Calculated properties

Within HSE06 hybrid DFT, LiAg<sub>2</sub>AlF<sub>6</sub> [Fm-3m, No. 225] is found to have a unit cell dimension a of 7.709 angstrom, a volumetric mass density of 5.272 g/cm³ and a mean NN distance of 2.020 angstrom.
Within r2SCAN meta-GGA, Ti4NbWAl6 [C2/m] is found to have a unit cell dimension a of 7.901 angstrom, a length of lattice vector b of 8.195 angstrom, a c lattice constant of 6.215 angstrom, a volumetric mass density of 5.484 g/cm³, a mean NN distance of 2.767 angstrom and a cell angle beta (conventional cell) of 108.5 °.
Ca<sub>2</sub>IrSi [Amm2, No. 38] was studied in r2SCAN meta-GGA, where its unit cell dimension a equals 4.127 angstrom, its length of lattice vector b equals 4.574 angstrom, its c lattice constant equals 10.23 angstrom, its volumetric mass density equals 5.168 g/cm³ and its mean NN distance equals 2.664 angstrom.
MgCdSSe [P3m1, No. 156] (pressurized to 4 GPa) was studied in r2SCAN meta-GGA, where its unit cell dimension a equals 4.083 angstrom, its c lattice constant equals 6.677 angstrom, its volumetric mass density equals 4.267 g/cm³, its mean NN distance equals 2.474 angstrom, its shortest Mg–neighbor distance in the first coordination shell equals 2.439 angstrom and its maximum first-shell bond length around magnesium equals 2.521 angstrom.
HfRhPtAl [I-4m2, No. 119] was studied in GGA-PBEsol, where its unit cell dimension a equals 4.096 angstrom, its c lattice constant equals 7.404 angstrom, its volumetric mass density equals 13.46 g/cm³ and its mean NN distance equals 2.761 angstrom.
InSbS<sub>4</sub> [P2/m, No. 10] (-0.5% [010] uniaxial strain) was studied in HSE06+D3, where its unit cell dimension a equals 6.041 angstrom, its length of lattice vector b equals 3.629 angstrom, its c lattice constant equals 6.373 angstrom, its volumetric mass density equals 4.335 g/cm³, its mean NN distance equals 2.515 angstrom and its shortest In–neighbor distance in the first coordination shell equals 2.592 angstrom.
Within r2SCAN meta-GGA, Li<sub>2</sub>AlGaI<sub>8</sub> [C2, No. 5] (-0.75% [001] uniaxial strain) is found to have a unit cell dimension a of 9.272 angstrom, a length of lattice vector b of 11.55 angstrom, a c lattice constant of 9.216 angstrom, a volumetric mass density of 3.788 g/cm³, a mean NN distance of 2.601 angstrom and a shortest Li–neighbor distance in the first coordination shell of 2.786 angstrom.
RuRh<sub>3</sub>Al<sub>4</sub> [Pmmm, No. 47] was studied in r2SCAN meta-GGA, where its unit cell dimension a equals 2.986 angstrom, its length of lattice vector b equals 4.200 angstrom, its c lattice constant equals 8.406 angstrom, its volumetric mass density equals 8.155 g/cm³ and its mean NN distance equals 2.556 angstrom.